Simulation summary

DFT-PBEsol gives In substituting for Mg in MgScZr₂C (P4/mmm) (1 in 8) an electronic DOS in a window of about ±0.4 eV centered on the Fermi energy of 0.668 states/eV per atom. DFT-PBEsol gives Al substituting for Bi in Y₂BiO₂ (I4/mmm) (1 in 5) an electronic DOS in a window of about ±0.4 eV centered on the Fermi energy of 0.239 states/eV per atom. TASK gives Ru₄Rh (P3̄m1) an electronic DOS in a window of about ±0.4 eV centered on the Fermi energy of 0.871 states/eV per atom. MS-B86bl predicts that TiNb3S6 (P6322) has an electronic DOS in a window of about ±0.4 eV centered on the Fermi energy of 0.282 states/eV per atom, a spin polarisation near the Fermi level of 84.48 % and a largest local spin magnetic moment μ_spin of 0.832 μB. r2SCAN+D3(BJ) predicts that a neutral Ag monovacancy (site 3 of 3) in Ag₅Cu₄ (P3̄m1) (36-atom cell) has an electronic DOS in a window of about ±0.4 eV centered on the Fermi energy of 0.276 states/eV per atom. rev-vdW-DF2 gives Sc₃HfPd₄ (R3̄m) an electronic DOS in a window of about ±0.4 eV centered on the Fermi energy of 0.787 states/eV per atom. DFT (r2SCAN) predicts that HfWPd₂Si₂ (Pmn2₁) has an electronic DOS in a window of about ±0.4 eV centered on the Fermi energy of 0.453 states/eV per atom. hybrid DFT (HSE06) predicts that Ag substituting for Pd (next to 2 In and 10 Pd) in Pd₅In (R32) (1 in 20) (remark: doubtful) has an electronic DOS in a window of about ±0.4 eV centered on the Fermi energy of 0.406 states/eV per atom. HSE12 predicts that Fe substituting for Pt in 1T-platinum ditelluride (1 in 9) has an electronic DOS in a window of about ±0.4 eV centered on the Fermi energy of 0.161 states/eV per atom. hybrid DFT (HSE06) predicts that PdAu₄Al (Amm2) has an electronic DOS in a window of about ±0.4 eV centered on the Fermi energy of 0.280 states/eV per atom. hybrid DFT (HSE06) predicts that Pt substituting for Ni (site 3 of 5) in Ni12AlSi3 (P4/mmm) (8.33% Pt) has an electronic DOS in a window of about ±0.4 eV centered on the Fermi energy of 0.505 states/eV per atom. DFT (LDA) gives Zr₃RhCu₂Al₃ (P6̄2m) an electronic DOS in a window of about ±0.4 eV centered on the Fermi energy of 0.789 states/eV per atom.